Calculated properties

According to DFT-r2SCAN, Ni4YAs2 in P42/mnm, No. 136 has a (s11 + s12) at T = 0 K of 4.52 1/TPa, an elastic compliance S13 at 0 K of -2.12 1/TPa and an elastic compliance S33 at 0 K of 5.88 1/TPa.

According to DFT-r2SCAN, Sn4P3 in R-3m has a (s11 + s12) at T = 0 K of 7.34 1/TPa, an elastic compliance S13 at 0 K of -2.35 1/TPa and an elastic compliance S33 at 0 K of 13.9 1/TPa.

At the DFT-r2SCAN level, Cu2GeS3 in Imm2, No. 44 shows an elastic compliance S11 at 0 K of 13.3 1/TPa, an elastic compliance S22 at 0 K of 9.12 1/TPa, an elastic compliance S33 at 0 K of 17.8 1/TPa, an elastic compliance S12 at 0 K of -0.03 1/TPa, an elastic compliance S13 at 0 K of -8.60 1/TPa and an elastic compliance S23 at 0 K of -5.15 1/TPa.

At the DFT-r2SCAN level, rhombohedral TiBaO3 shows a (s11 + s12) at T = 0 K of 3.14 1/TPa, an elastic compliance S13 at 0 K of -0.42 1/TPa and an elastic compliance S33 at 0 K of 4.32 1/TPa.

At the r2SCAN+rVV10 level, WTe2 in Pmn21 shows an elastic compliance S11 at 0 K of 9.43 1/TPa, an elastic compliance S22 at 0 K of 6.42 1/TPa, an elastic compliance S33 at 0 K of 36.2 1/TPa, an elastic compliance S12 at 0 K of -1.86 1/TPa, an elastic compliance S13 at 0 K of -5.34 1/TPa and an elastic compliance S23 at 0 K of -1.77 1/TPa.

According to DFT-r2SCAN, Ruddlesden-Popper ZrBa2O4 has a (s11 + s12) at T = 0 K of 4.32 1/TPa, an elastic compliance S13 at 0 K of -1.54 1/TPa and an elastic compliance S33 at 0 K of 6.30 1/TPa.

At the DFT-r2SCAN level, β-Ge3N4 shows a (s11 + s12) at T = 0 K of 2.31 1/TPa, an elastic compliance S13 at 0 K of -0.51 1/TPa and an elastic compliance S33 at 0 K of 2.56 1/TPa.

At the DFT-r2SCAN level, ZnBaO2 in P3121, No. 152 shows a (s11 + s12) at T = 0 K of 7.14 1/TPa, an elastic compliance S13 at 0 K of -3.64 1/TPa and an elastic compliance S33 at 0 K of 11.3 1/TPa.

At the DFT-r2SCAN level, Sn3Fe2Mn in Cmmm, No. 65 shows an elastic compliance S11 at 0 K of 6.65 1/TPa, an elastic compliance S22 at 0 K of 7.90 1/TPa, an elastic compliance S33 at 0 K of 6.48 1/TPa, an elastic compliance S12 at 0 K of -1.93 1/TPa, an elastic compliance S13 at 0 K of -0.69 1/TPa and an elastic compliance S23 at 0 K of -0.82 1/TPa.

At the DFT-r2SCAN level, IrSc2O6 in P42/mnm, No. 136 shows a (s11 + s12) at T = 0 K of 3.13 1/TPa, an elastic compliance S13 at 0 K of -1.10 1/TPa and an elastic compliance S33 at 0 K of 3.44 1/TPa.

According to DFT-r2SCAN, Ru2CaBa3O9 in P-3m1, No. 164 has a (s11 + s12) at T = 0 K of 3.98 1/TPa, an elastic compliance S13 at 0 K of -1.55 1/TPa and an elastic compliance S33 at 0 K of 6.06 1/TPa.

According to DFT-r2SCAN, Hf3Ge2 in P4/mbm, No. 127 has a (s11 + s12) at T = 0 K of 3.77 1/TPa, an elastic compliance S13 at 0 K of -1.60 1/TPa and an elastic compliance S33 at 0 K of 6.00 1/TPa.

At the DFT-r2SCAN level, In2SrO4 in Pnma, No. 62 shows an elastic compliance S11 at 0 K of 5.70 1/TPa, an elastic compliance S22 at 0 K of 4.42 1/TPa, an elastic compliance S33 at 0 K of 5.44 1/TPa, an elastic compliance S12 at 0 K of -1.01 1/TPa, an elastic compliance S13 at 0 K of -1.81 1/TPa and an elastic compliance S23 at 0 K of -1.43 1/TPa.

At the r2SCAN+rVV10 level, Zn2HgMgSe4 in I-42m, No. 121 shows a (s11 + s12) at T = 0 K of 17.1 1/TPa, an elastic compliance S13 at 0 K of -10.9 1/TPa and an elastic compliance S33 at 0 K of 26.4 1/TPa.

According to DFT-r2SCAN, Li2TaNbO6 in R3 has a (s11 + s12) at T = 0 K of 4.39 1/TPa, an elastic compliance S13 at 0 K of -1.24 1/TPa and an elastic compliance S33 at 0 K of 4.63 1/TPa.

According to DFT-r2SCAN, SnZnLa in P63/mmc, No. 194 has a (s11 + s12) at T = 0 K of 8.33 1/TPa, an elastic compliance S13 at 0 K of -4.43 1/TPa and an elastic compliance S33 at 0 K of 17.4 1/TPa.

At the DFT-r2SCAN level, tetragonal Mo5Si3 shows a (s11 + s12) at T = 0 K of 1.93 1/TPa, an elastic compliance S13 at 0 K of -0.71 1/TPa and an elastic compliance S33 at 0 K of 2.96 1/TPa.

At the DFT-r2SCAN level, AlB2-type MgB2 in P6/mmm, No. 191 shows a (s11 + s12) at T = 0 K of 2.08 1/TPa, an elastic compliance S13 at 0 K of -0.23 1/TPa and an elastic compliance S33 at 0 K of 3.71 1/TPa.

At the DFT-r2SCAN level, BeCd3S4 in I-42m, No. 121 shows a (s11 + s12) at T = 0 K of 14.5 1/TPa, an elastic compliance S13 at 0 K of -9.72 1/TPa and an elastic compliance S33 at 0 K of 24.8 1/TPa.

At the r2SCAN+rVV10 level, ZrSiTe in P4/nmm, No. 129 shows a (s11 + s12) at T = 0 K of 5.58 1/TPa, an elastic compliance S13 at 0 K of -4.37 1/TPa and an elastic compliance S33 at 0 K of 34.5 1/TPa.

According to DFT-r2SCAN, In2S3 in I41/amd, No. 141 has a (s11 + s12) at T = 0 K of 16.3 1/TPa, an elastic compliance S13 at 0 K of -10.5 1/TPa and an elastic compliance S33 at 0 K of 27.3 1/TPa.

At the DFT-r2SCAN level, Sr2Cu3O5 in Cmmm shows an elastic compliance S11 at 0 K of 4.92 1/TPa, an elastic compliance S22 at 0 K of 4.78 1/TPa, an elastic compliance S33 at 0 K of 7.88 1/TPa, an elastic compliance S12 at 0 K of -2.29 1/TPa, an elastic compliance S13 at 0 K of -0.61 1/TPa and an elastic compliance S23 at 0 K of -0.91 1/TPa.

According to DFT-r2SCAN, FeAl3Si2 in Pbcn has an elastic compliance S11 at 0 K of 4.27 1/TPa, an elastic compliance S22 at 0 K of 4.15 1/TPa, an elastic compliance S33 at 0 K of 4.15 1/TPa, an elastic compliance S12 at 0 K of -0.66 1/TPa, an elastic compliance S13 at 0 K of -0.83 1/TPa and an elastic compliance S23 at 0 K of -0.70 1/TPa.

At the r2SCAN+rVV10 level, Bi2OS2 in P4/nmm, No. 129 shows a (s11 + s12) at T = 0 K of 5.22 1/TPa, an elastic compliance S13 at 0 K of -2.21 1/TPa and an elastic compliance S33 at 0 K of 13.6 1/TPa.

At the DFT-r2SCAN level, Nb3AsTe3 in P63/m, No. 176 shows a (s11 + s12) at T = 0 K of 8.30 1/TPa, an elastic compliance S13 at 0 K of -3.35 1/TPa and an elastic compliance S33 at 0 K of 11.4 1/TPa.

According to DFT-r2SCAN, In3Rh in P42/mnm, No. 136 has a (s11 + s12) at T = 0 K of 6.67 1/TPa, an elastic compliance S13 at 0 K of -3.67 1/TPa and an elastic compliance S33 at 0 K of 13.2 1/TPa.

At the DFT-r2SCAN level, Ba3Lu4O9 in R3 shows a (s11 + s12) at T = 0 K of 3.72 1/TPa, an elastic compliance S13 at 0 K of -0.94 1/TPa and an elastic compliance S33 at 0 K of 4.80 1/TPa.

At the r2SCAN+rVV10 level, chalcopyrite GaAgTe2 shows a (s11 + s12) at T = 0 K of 21.0 1/TPa, an elastic compliance S13 at 0 K of -14.6 1/TPa and an elastic compliance S33 at 0 K of 36.9 1/TPa.

According to DFT-r2SCAN, orthorhombic BaSiO3 has an elastic compliance S11 at 0 K of 9.48 1/TPa, an elastic compliance S22 at 0 K of 12.4 1/TPa, an elastic compliance S33 at 0 K of 15.2 1/TPa, an elastic compliance S12 at 0 K of -3.38 1/TPa, an elastic compliance S13 at 0 K of -2.11 1/TPa and an elastic compliance S23 at 0 K of -4.47 1/TPa.

At the DFT-r2SCAN level, BeCN2 in I-42d, No. 122 shows a (s11 + s12) at T = 0 K of 8.05 1/TPa, an elastic compliance S13 at 0 K of -1.97 1/TPa and an elastic compliance S33 at 0 K of 3.35 1/TPa.

At the r2SCAN+U level, delafossite CoPdO2 in R-3m shows a (s11 + s12) at T = 0 K of 2.44 1/TPa, an elastic compliance S13 at 0 K of -0.52 1/TPa and an elastic compliance S33 at 0 K of 1.90 1/TPa.

According to DFT-r2SCAN, CuBiO3 in Pnma, No. 62 has an elastic compliance S11 at 0 K of 22.1 1/TPa, an elastic compliance S22 at 0 K of 12.5 1/TPa, an elastic compliance S33 at 0 K of 29.3 1/TPa, an elastic compliance S12 at 0 K of -3.52 1/TPa, an elastic compliance S13 at 0 K of -11.3 1/TPa and an elastic compliance S23 at 0 K of -5.12 1/TPa.